First-principles data

| crystal | case | functional | remark | impurity segregation energy from the most stable site in the molybdenum bulk (negative if the impurity is bound) [eV] |
|---|---|---|---|---|
| interstitial O at the asymmetric 48.9° grain boundary (1 -4 0)/(-10 -2 7) (Σ51) in bcc Mo | site ranked 36 of 121 from the most stable by a learned potential, 0.81 solute atoms per nm² | DFT-r2SCAN | not checked against measurements | -1.96 |